Computed values

r²SCAN gives heavily doped InSb (F-43m) with 1.56% substitution of Sb by Ge ([Ge] = 2.3×10²⁰ cm⁻³) (periodic doping, neutral charge state, lattice vectors held at pristine r2SCAN+rVV10 values, SOC off) (remark: the same calculation in HSE06 missed its lab check) a computed bandgap shift of the undoped host with the same number of holes and a uniform compensating background of 0.002 eV, an optical bandgap increase of the undoped host with as many holes in a homogeneous neutralizing background of 0.259 eV, an optical effective mass of the undoped host with the same number of holes in a jellium background of 0.365 mₑ and an unscreened free-carrier plasma energy of the dopant-free host under p-type jellium doping to the same carrier concentration of 0.922 eV.

TASK on r²SCAN geometries predicts that GaAs (F-43m) with Ca on 3.12% of the Ga sites (6.9×10²⁰ cm⁻³) (periodic array of neutral dopants, at the undoped r2SCAN lattice, no spin-orbit coupling) (remark: the same calculation in HSE06 missed its lab check) has a computed bandgap shift of the undoped host with the same number of holes and a uniform compensating background of 0.009 eV, an optical bandgap increase of the undoped host with as many holes in a homogeneous neutralizing background of 0.429 eV, an optical effective mass of the undoped host with the same number of holes in a jellium background of 0.402 mₑ and an unscreened free-carrier plasma energy of the dopant-free host under p-type jellium doping to the same carrier concentration of 1.54 eV.

HSE06 on r²SCAN geometries gives crystalline ZnTe (F-43m) containing 6.25 Al_Zn impurities per hundred Zn sites (1.1×10²¹ cm⁻³) (periodic doping, neutral charge state, lattice vectors held at pristine r2SCAN+rVV10 values, SOC off) (remark: this method missed its lab check) a computed band gap change of the undoped host at the same electron concentration in a jellium background of -0.024 eV.

LAK on r²SCAN geometries gives Si3Ge:Ga (P-4m2, [Ga] = 2.5×10²⁰ cm⁻³, 0.694% of Si sites) (ordered (non-random) alloy, ordered array of neutral dopants, site adjacent to 2 Si and 2 Ge atoms, undoped-host r2SCAN cell, site point group C2v, SOC off) (remark: the same calculation in HSE06 missed its lab check; another form is close in energy, and other methods may prefer it) a computed bandgap shift of the undoped host with the same number of holes and a uniform compensating background of 0.005 eV, an optical effective mass of the undoped host with the same number of holes in a jellium background of 0.331 mₑ and an unscreened free-carrier plasma energy of the dopant-free host under p-type jellium doping to the same carrier concentration of 1.02 eV.

HSE06 on r²SCAN geometries predicts that heavily doped InSb (F-43m) with 3.12% substitution of In by Ca ([Ca] = 4.5×10²⁰ cm⁻³) (periodic doping, neutral charge state, lattice vectors held at pristine r2SCAN+rVV10 values, SOC off) (remark: this method missed its lab check) has a computed bandgap shift of the undoped host with the same number of holes and a uniform compensating background of -0.012 eV, an optical bandgap increase of the undoped host with as many holes in a homogeneous neutralizing background of 0.392 eV, an optical effective mass of the undoped host with the same number of holes in a jellium background of 0.369 mₑ and an unscreened free-carrier plasma energy of the dopant-free host under p-type jellium doping to the same carrier concentration of 1.30 eV.

TASK on r²SCAN geometries gives cubic SrTiO3 (Pm-3m) with F at 1.23% of the O positions and a dopant density of 6.2 × 10²⁰ /cm³ (periodically repeated neutral dopants, lattice constants fixed at the undoped r2SCAN values, no SOC) (remark: the same calculation in HSE06 missed its lab check; forms that distort the whole host were lower) a computed band gap change of the undoped host at the same electron concentration in a jellium background of 0.059 eV, an electron effective mass from the plasma frequency (undoped host in jellium, same n) of 0.746 mₑ and an unscreened plasma energy ħω_p of the undoped host at the same electron density in jellium of 1.07 eV.

LAK on r²SCAN geometries gives anatase TiO2 (I41/amd) doped with Ta on 6.25% of the Ti sites (1.8×10²¹ cm⁻³) (periodically repeated neutral dopants, lattice constants fixed at the undoped r2SCAN values, no SOC) (remark: the same calculation in HSE06 missed its lab check) a computed band gap change of the undoped host at the same electron concentration in a jellium background of 0.086 eV, an electron effective mass from the plasma frequency (undoped host in jellium, same n) of 1.14 mₑ and an unscreened plasma energy ħω_p of the undoped host at the same electron density in jellium of 1.49 eV.

HSE06 on r²SCAN geometries gives InSb (F-43m) with Hg on 3.12% of the In sites (4.5×10²⁰ cm⁻³) (periodic array of neutral dopants, at the undoped r2SCAN+rVV10 lattice, no spin-orbit coupling) (remark: this method missed its lab check) a computed bandgap shift of the undoped host with the same number of holes and a uniform compensating background of -0.012 eV, an optical bandgap increase of the undoped host with as many holes in a homogeneous neutralizing background of 0.392 eV, an optical effective mass of the undoped host with the same number of holes in a jellium background of 0.369 mₑ and an unscreened free-carrier plasma energy of the dopant-free host under p-type jellium doping to the same carrier concentration of 1.30 eV.

TASK on r²SCAN geometries predicts that wurtzite-phase CdS (P6_3mc) with an I concentration of 5.5×10²⁰ cm⁻³ (2.78% of the S sites) (periodic doping, neutral charge state, lattice vectors held at pristine r2SCAN+rVV10 values, SOC off) (remark: the same calculation in HSE06 missed its lab check) has a computed band gap change of the undoped host at the same electron concentration in a jellium background of -0.049 eV, a blue shift of the absorption edge of the undoped host at the same electron concentration in jellium of 0.926 eV, an electron effective mass from the plasma frequency (undoped host in jellium, same n) of 0.394 mₑ and an unscreened plasma energy ħω_p of the undoped host at the same electron density in jellium of 1.39 eV.

LAK on r²SCAN+rVV10 geometries gives γ-InSe:As (R3m) with 6.25% of Se replaced by As (1.1 × 10^21 cm^-3) (bulk layered crystal, periodic neutral dopants, site beside 3 In (lower half of its layer, along z), undoped r2SCAN+rVV10 lattice, site symmetry 3m, no SOC) (remark: the same calculation in HSE06 missed its lab check; another form is close in energy, and other methods may prefer it) a computed bandgap shift of the undoped host with the same number of holes and a uniform compensating background of 0.022 eV, an optical bandgap increase of the undoped host with as many holes in a homogeneous neutralizing background of 0.899 eV, an optical effective mass of the undoped host with the same number of holes in a jellium background of 0.680 mₑ and an unscreened free-carrier plasma energy of the dopant-free host under p-type jellium doping to the same carrier concentration of 1.47 eV.

LAK on r²SCAN geometries gives rutile GeO2 (P42/mnm) with Sb on 4.17% of the Ge sites (1.5×10²¹ cm⁻³) (periodic array of neutral dopants, at the undoped r2SCAN lattice, no spin-orbit coupling) (remark: the same calculation in HSE06 missed its lab check) a computed band gap change of the undoped host at the same electron concentration in a jellium background of 0.005 eV, a blue shift of the absorption edge of the undoped host at the same electron concentration in jellium of 1.509 eV, an electron effective mass from the plasma frequency (undoped host in jellium, same n) of 0.489 mₑ and an unscreened plasma energy ħω_p of the undoped host at the same electron density in jellium of 2.05 eV.

TASK on r²SCAN geometries gives CdTe (F-43m) with Li on 1.56% of the Cd sites (2.3×10²⁰ cm⁻³) (periodic array of neutral dopants, at the undoped r2SCAN+rVV10 lattice, no spin-orbit coupling) (remark: the same calculation in HSE06 missed its lab check) a computed bandgap shift of the undoped host with the same number of holes and a uniform compensating background of 0.008 eV, an optical bandgap increase of the undoped host with as many holes in a homogeneous neutralizing background of 0.169 eV, an optical effective mass of the undoped host with the same number of holes in a jellium background of 0.605 mₑ and an unscreened free-carrier plasma energy of the dopant-free host under p-type jellium doping to the same carrier concentration of 0.718 eV.

r²SCAN predicts that heavily doped BAs (F-43m) with 1.56% substitution of B by Be ([Be] = 5.7×10²⁰ cm⁻³) (periodically repeated neutral dopants, lattice constants fixed at the undoped r2SCAN values, no SOC) (remark: the same calculation in HSE06 missed its lab check) has a computed bandgap shift of the undoped host with the same number of holes and a uniform compensating background of 0.009 eV, an optical effective mass of the undoped host with the same number of holes in a jellium background of 0.327 mₑ and an unscreened free-carrier plasma energy of the dopant-free host under p-type jellium doping to the same carrier concentration of 1.55 eV.

TASK on r²SCAN geometries gives germanium-doped Ga2O3 in the α (R-3c) phase (Ge on 3.12% of Ga sites, 1.3×10²¹ Ge atoms per cm³) (periodically repeated neutral dopants, lattice constants fixed at the undoped r2SCAN values, no SOC) (remark: the same calculation in HSE06 missed its lab check) a computed band gap change of the undoped host at the same electron concentration in a jellium background of -0.036 eV, an electron effective mass from the plasma frequency (undoped host in jellium, same n) of 0.445 mₑ and an unscreened plasma energy ħω_p of the undoped host at the same electron density in jellium of 2.00 eV.

TASK on r²SCAN geometries gives wurtzite-phase CdSe (P6_3mc) with an Br concentration of 2.4×10²⁰ cm⁻³ (1.39% of the Se sites) (periodic doping, neutral charge state, lattice vectors held at pristine r2SCAN+rVV10 values, SOC off) (remark: the same calculation in HSE06 missed its lab check) a computed band gap change of the undoped host at the same electron concentration in a jellium background of -0.020 eV, a blue shift of the absorption edge of the undoped host at the same electron concentration in jellium of 0.759 eV, an electron effective mass from the plasma frequency (undoped host in jellium, same n) of 0.274 mₑ and an unscreened plasma energy ħω_p of the undoped host at the same electron density in jellium of 1.11 eV.

r²SCAN gives InAlP2:Cd (P-4m2, [Cd] = 6.8×10²⁰ cm⁻³, 6.25% of In sites) (ordered alloy phase, periodic dopants in the neutral charge state, undoped r2SCAN lattice vectors, spin-orbit effects omitted) (remark: the same calculation in HSE06 missed its lab check) a computed bandgap shift of the undoped host with the same number of holes and a uniform compensating background of 0.028 eV, an optical effective mass of the undoped host with the same number of holes in a jellium background of 0.666 mₑ and an unscreened free-carrier plasma energy of the dopant-free host under p-type jellium doping to the same carrier concentration of 1.19 eV.